Simulation summary

VPt₂Sb₃ in Pm by r²SCAN+rVV10 -> maximum local magnetic moment 1.66 μB, saturation magnetic polarisation J_s 0.00 T, abs((N_↑ − N_↓)/(N_↑ + N_↓)) at E_F 0.00 %
NbW3O8 in Pmmm by r²SCAN+U (remark: the magnetic order is undecided) -> maximum local magnetic moment 1.25 μB, saturation magnetic polarisation J_s 0.58 T, abs((N_↑ − N_↓)/(N_↑ + N_↓)) at E_F 100 %, FM stabilisation energy against the most favourable competing order 4.9 meV per magnetic atom
NiGa₂ZrN₄ in R3̄m by r²SCAN -> maximum local magnetic moment 1.55 μB, saturation magnetic polarisation J_s 0.00 T, FM stabilisation energy against the most favourable competing order -4 meV per magnetic atom
Cs₃PrN₂ in P4̄2₁m by r²SCAN (remark: 4f moments left out; the magnetic order is undecided) -> maximum local magnetic moment 0.22 μB, saturation magnetic polarisation J_s 0.02 T, abs((N_↑ − N_↓)/(N_↑ + N_↓)) at E_F 7 %
BaNi₂TiO₆ in C2/m by r²SCAN+U -> maximum local magnetic moment 1.71 μB, saturation magnetic polarisation J_s 0.00 T, abs((N_↑ − N_↓)/(N_↑ + N_↓)) at E_F 99 %, FM stabilisation energy against the most favourable competing order -40 meV per magnetic atom
Mn₂NbSi in Fm3̄m by r²SCAN -> maximum local magnetic moment 0.67 μB, saturation magnetic polarisation J_s 0.23 T, abs((N_↑ − N_↓)/(N_↑ + N_↓)) at E_F 100 %, FM stabilisation energy against the most favourable competing order 39 meV per magnetic atom
Y₄O₅ in P2 by r²SCAN+rVV10 (remark: the magnetic order is undecided) -> maximum local magnetic moment 0.70 μB, saturation magnetic polarisation J_s 0.02 T, FM stabilisation energy against the most favourable competing order 0.0 meV per magnetic atom
Ti₂Mn₃Ge in P6₃/mmc by r²SCAN (remark: the magnetic order is undecided) -> maximum local magnetic moment 2.62 μB, saturation magnetic polarisation J_s 0.14 T, abs((N_↑ − N_↓)/(N_↑ + N_↓)) at E_F 29 %